Simulation summary

Formula & Symmetry & Theory & ε$_{1}$ at 633 nm & Optical dielectric constant (imaginary part, 633 nm) \\
\hline
La3Rh2Ir & C2/m & DFT (r2SCAN) & 8.8 & 14 \\
trigonal CuAuBi & #164 & r2SCAN+rVV10 & -20 & 22 \\